At the LC-ωPBE-D3(BJ)/SMD//B3LYP-D4 with no outer waters level, the aqueous conversion of [Ag(C3H2O4)2]³⁻ (linear, singlet, ligand bound by 2 carboxyl O) to [Ag(C3H2O4)2]³⁻ (T-shaped, singlet, ligand bound by 3 carboxyl O) (ligand, in any protonation state: malonate) (remark: not checked against measurements) shows a standard free energy change ΔG° at 25 °C of 0.6 kJ mol⁻¹.